| formula | symmetry | case | theory | result |
|---|---|---|---|---|
| Sn2Si | Imma | - | vdW-DF | DOS near EF (about ±0.2 eV) 0.111 states/eV per atom |
| Ti4NbN5 | C2/m | -1% biaxial strain in the (010) plane | r2SCAN | DOS near EF (about ±0.2 eV) 0.404 states/eV per atom; strain energy 3.856 meV atom⁻¹; mean in-plane stress (negative in compression) -6.049 GPa |